{"formula": "4H-SiC", "case": "vanadium-for-silicon substitution adjacent to the carbon self-interstitial, 4H polytype, charge +1, spin 1, on the quasi-cubic site of Si, about C3v symmetry", "xc": "hybrid DFT (HSE06)", "remark": "the ground state is unsure", "N↑ − N↓ summed over all C atoms [electrons]": 0.83, "N↑ − N↓ summed over all Si atoms [electrons]": 0.19, "N↑ − N↓ summed over all V atoms [electrons]": 0.98}
{"formula": "monoclinic ZrO2", "sg": "P21/c", "case": "carbon–carbon complex (C_O–C_O), charge +1, spin 1/2, on the O site with 3 Zr at a mean 2.09 Å and the O site with 3 Zr at a mean 2.09 Å, about C1 symmetry", "xc": "hybrid DFT (HSE06)", "N↑ − N↓ summed over all C atoms [electrons]": 0.48, "N↑ − N↓ summed over all O atoms [electrons]": 0.17, "N↑ − N↓ summed over all Zr atoms [electrons]": 0.35}
{"formula": "C", "sg": "Fd-3m", "case": "Ti on C's site, charge +1, spin 1/2, about C1 symmetry", "xc": "hybrid DFT (HSE06)", "N↑ − N↓ summed over all C atoms [electrons]": 0.80, "N↑ − N↓ summed over all Ti atoms [electrons]": 0.20}
{"formula": "m-HfO2", "case": "carbon–zirconium complex (C_O–Zr_Hf), charge +1, spin 1/2, on the O site with 3 Hf at a mean 2.08 Å, about C1 symmetry", "xc": "r2SCAN on HSE06 geometries", "N↑ − N↓ summed over all C atoms [electrons]": 0.71, "N↑ − N↓ summed over all Hf atoms [electrons]": 0.04, "N↑ − N↓ summed over all O atoms [electrons]": 0.22, "N↑ − N↓ summed over all Zr atoms [electrons]": 0.02}